With AM05, we obtain for Ag1 Ti2 in I4/mmm, No. 139 (remark: without LO-TO splitting) a highest Γ-point phonon frequency of 296 1/cm.
With rVV10, we obtain for Br6 Cu2 Ti1 in R-3, No. 148 (remark: without LO-TO splitting) a highest Γ-point phonon frequency of 236 1/cm.
Calculations on InGa2Al3As4Sb2 in Cm (-3% uniaxial strain along [100]) with DFT (PBEsol) (remark: without LO-TO splitting) yield a highest Γ-point phonon frequency of 359 1/cm.
Calculations on Al1 Cu1 Ni2 in P4/mmm, No. 123 with DFT (PBEsol) (remark: without LO-TO splitting) yield a highest Γ-point phonon frequency of 331 1/cm.
Calculations on V1 W1 in Fd-3m, No. 227 (+1.5% biaxial strain in the (111) plane, other dimensions held) with DFT (PBEsol) (remark: without LO-TO splitting) yield a highest Γ-point phonon frequency of 278 1/cm.
With DFT (r2SCAN), we obtain for Al1 B2 Ga1 In1 N5 in Cm, No. 8 (remark: without LO-TO splitting) a highest Γ-point phonon frequency of 997 1/cm.
Calculations on Ag2 Sn1 Zn1 in Cmmm, No. 65 with DFT (r2SCAN) (remark: without LO-TO splitting) yield a highest Γ-point phonon frequency of 157 1/cm.
With PET-OMAD-S+D3(BJ) (machine-learned potential), we obtain for Al1 As3 Ga3 P1 in Amm2, No. 38 (+1.5% biaxial strain in the (001) plane) (remark: without LO-TO splitting) a highest Γ-point phonon frequency of 372 1/cm.
With DFT (r2SCAN), we obtain for Pd3Se2 in R32 (at 7.5 GPa) (remark: without LO-TO splitting) a highest Γ-point phonon frequency of 244 1/cm.
Calculations on BaAgGa6 in P4/mmm with PET-OMat-S (machine-learned potential) (remark: without LO-TO splitting) yield a highest Γ-point phonon frequency of 190 1/cm.
Calculations on Ga4 In2 P3 Sb3 in P3m1, No. 156 with DFT (r2SCAN) (remark: without LO-TO splitting) yield a highest Γ-point phonon frequency of 354 1/cm.
Calculations on Cr1 O2 Sb2 Te3 in I4/mmm, No. 139 with SevenNet-0 (machine-learned potential) (remark: without LO-TO splitting) yield a highest Γ-point phonon frequency of 307 1/cm.
Calculations on Cu1 In1 Ti1 in P6_3mc, No. 186 (on the lattice of HfCuIn) with hybrid DFT (HSE06) (remark: without LO-TO splitting) yield a highest Γ-point phonon frequency of 205 1/cm.
Calculations on MgCd3S2Se2 in R3m (at 6 GPa) with DFT (r2SCAN) (remark: without LO-TO splitting) yield a highest Γ-point phonon frequency of 355 1/cm.
Calculations on As2 Ga3 N1 in P3m1, No. 156 with DFT (PBEsol) (remark: without LO-TO splitting) yield a highest Γ-point phonon frequency of 566 1/cm.
With DFT (PBEsol), we obtain for Ag1 B1 C4 N4 in P-43m, No. 215 (+2.25% uniaxial strain along [111]) (remark: without LO-TO splitting) a highest Γ-point phonon frequency of 2269 1/cm.
With hybrid DFT (HSE06), we obtain for Hf3 In1 Ti2 in Cmmm, No. 65 (at 1.5 GPa) (remark: without LO-TO splitting) a highest Γ-point phonon frequency of 258 1/cm.
With HISS, we obtain for Ba1 Ca2 O1 P2 Sr1 in I4mm, No. 107 (+1% uniaxial strain along [001], other dimensions held) (remark: without LO-TO splitting) a highest Γ-point phonon frequency of 397 1/cm.
With MACE-MPA-0+D3(BJ) (machine-learned potential), we obtain for Mg3 O6 Sc2 in R3m, No. 160 (remark: without LO-TO splitting) a highest Γ-point phonon frequency of 650 1/cm.
With PET-MAD-S 1.6 (machine-learned potential), we obtain for Ag2 Al2 La1 in I4/mmm, No. 139 (-1.5% biaxial strain in the (110) plane) (remark: doubtful: it relaxed to a cell whose proportions differ from the given one's by over 8%; without LO-TO splitting) a highest Γ-point phonon frequency of 347 1/cm.
Calculations on Ga1 Hf1 Sc1 Zn1 in F-43m, No. 216 with DFT (PBEsol) (remark: without LO-TO splitting) yield a highest Γ-point phonon frequency of 235 1/cm.
Calculations on B2 N1 P1 in P-4m2, No. 115 (-1.5% biaxial strain in the (110) plane) with GFN1-xTB (tight binding) (remark: without LO-TO splitting) yield a highest Γ-point phonon frequency of 964 1/cm.
With DFT (r2SCAN), we obtain for Al2 As1 Bi3 Ga2 in P3m1, No. 156 (remark: without LO-TO splitting) a highest Γ-point phonon frequency of 303 1/cm.
With PET-OMat-S (machine-learned potential), we obtain for ZnCd3SSe2Te in Cm (+2% uniaxial strain along [010]) (remark: without LO-TO splitting) a highest Γ-point phonon frequency of 248 1/cm.
With PET-OMat-S+D3(BJ) (machine-learned potential), we obtain for Na2AgCl3 in Immm (-1% biaxial strain in the (001) plane) (remark: without LO-TO splitting) a highest Γ-point phonon frequency of 219 1/cm.
Calculations on Cd8S3Se5 in R3m with DFT (r2SCAN) (remark: without LO-TO splitting) yield a highest Γ-point phonon frequency of 288 1/cm.
Calculations on AlB2P2As in Imm2 (at 7.5 GPa) with DFT (PBEsol) (remark: without LO-TO splitting) yield a highest Γ-point phonon frequency of 726 1/cm.
With MACE-MPA-0 (machine-learned potential), we obtain for Ce3CrN in Pm-3m (on the lattice of Ce3AlN) (remark: without LO-TO splitting) a highest Γ-point phonon frequency of 362 1/cm.
With vdW-DF-C09, we obtain for Mg5 Se2 Te3 in I-4m2, No. 119 (remark: without LO-TO splitting) a highest Γ-point phonon frequency of 309 1/cm.
Calculations on Ge1 O4 V1 in I-4, No. 82 (-3% uniaxial strain along [001]) with PET-OMat-S (machine-learned potential) (remark: without LO-TO splitting) yield a highest Γ-point phonon frequency of 874 1/cm.
With BEEF-vdW, we obtain for B1 Ga1 Hf1 Ti2 in P4/mmm, No. 123 (remark: without LO-TO splitting) a highest Γ-point phonon frequency of 687 1/cm.
Calculations on Ca2 Hf1 O6 Sn1 in C2/m, No. 12 (on the lattice of Sr2HfSnO6) with DFT (PBEsol) (remark: without LO-TO splitting) yield a highest Γ-point phonon frequency of 709 1/cm.